Calculated properties

DFT-HSE06 run on BaHAt [P4/nmm], (100)-oriented surface, 14.2 Å slab finished: calculated band gap = 3.6 eV
DFT-PBEsol run on ScBi2InO6 [R3], substitutional cadmium impurity at the scandium site (CdSc), 14.3% Cd-doped (remark: doubtful: the moment doesn't fit the electron count, so bands are partly filled on this k-mesh) finished: net spin moment of the cell = 0.590 μB, largest spin moment on one atom = 0.030 μB